DFT results

[r2SCAN+rVV10] α-cristobalite SiO2(101) with 4.9 single silanols per nm², etch step (*O)3SiCl + HCl(g) + H2O(g) → (*O)2SiCl2 + *OH + H2O(g) (HCl breaking the Si-O back bond, with H2O as the proton's relay), 1.63 nm² cell (remark: a proton is already shared or passed in the adsorbed state): zero-point correction to the activation barrier (from the adsorbed state) = -0.10 eV, zero-point correction to the co-adsorption energy of both molecules before reaction = 0.26 eV
[r2SCAN+rVV10] adsorbate-free GaAs(110), etch step *AsH + HF(g) → F (on 1 Ga) + *AsH-H (HF splitting its H-F bond; once the site has reacted with 1 HF), 1.35 nm² cell: zero-point correction to the activation barrier (from the adsorbed state) = -0.10 eV, zero-point correction to the transition-state energy (relative to the separated reactants) = -0.07 eV, zero-point correction to the adsorption energy before reaction = 0.03 eV, zero-point correction to the reaction energy (from the separated reactants to the product) = -0.01 eV
[r2SCAN+rVV10] Si(100)-(2×1), with one Cl on each dimer atom, etch step Cl(g) → Cl (on the site's own Si), with the surface's Ge-Si parted (the first reaction of Cl• near the Si-Si back bond of (*Ge)(*Si)SiCl2; once the site has reacted with 1 Cl2; Ge in place of one of the site's Si neighbours), 1.18 nm² cell (remark: includes the strain of a crowded layer): zero-point correction to the activation barrier (from the adsorbed state) = 0.00 eV
[r2SCAN+rVV10] Ge(111):Cl, reaction BH3(g) + Cl* → BH2* + HCl(g) (exchange with a surface group; the two bonds swap partners) at a surface Ge atom, 1.25 nm² cell: zero-point correction to the activation barrier (from the adsorbed state) = -0.13 eV, zero-point correction to the transition-state energy (relative to the separated reactants) = 0.01 eV, zero-point correction to the adsorption energy before reaction = 0.14 eV, zero-point correction to the reaction energy (from the separated reactants to the separated products) = 0.03 eV
[r2SCAN+rVV10] Si3N4(0001) (β phase) covered by NH2 at 6.0 per nm² and NH at 6.0 per nm², etch step (*N)2(*NH)SiF + HF(g) + H2O(g) → (*N)(*NH)SiF2 + *NH + H2O(g) (HF breaking the Si-N back bond (to *N), with H2O as the proton's relay), 1.50 nm² cell (remark: the saddle covers only a later part of the step): zero-point correction to the activation barrier (from the adsorbed state) = 0.04 eV, zero-point correction to the transition-state energy (relative to the separated reactants) = 0.20 eV